[HSE] monoclinic ZrO2 (space group P21/c), vacancy–Sr defect pair (VO–SrZr), charge -1, spin 1/2, on the O site with 3 Zr at a mean 2.09 Å, about C1 symmetry, nucleus: Zr with 6 O at 2.00 to 2.28 Å, 3.59 Å from the atom with the most spin (remark: hardly checked against measurements for such a metal; the orbital term is left out, and may be large; the isotropic part lacks core polarization): ⁹¹Zr anisotropic hyperfine coupling constant b (A∥ = a + 2b) = -13.4 MHz